First-principles data

Calculations on a surface Cu atom (bonded to 9 Cu, and to Se of the adsorbate; 0.1 Å above the adsorbate-free surface's top heavy atom) beside intact adsorbed H2Se on pristine Cu(111) (adsorbed at a surface density of 1.14 × 10¹⁴ per cm²) with r²SCAN ΔSCF on r²SCAN+rVV10 geometries (remark: its lab check passed, but had no case like this) yield a Cu 2p3/2 BE (vs. EF, one-point calibration to experiment) of 932.79 eV, a Cu 2p3/2 CLS relative to the substrate component of -0.02 eV, an initial-state contribution to the substrate-referenced copper 2p3/2 binding-energy shift of 0.00 eV and a final-state (screening) contribution to the Cu 2p3/2 binding energy shift from the substrate line of -0.02 eV.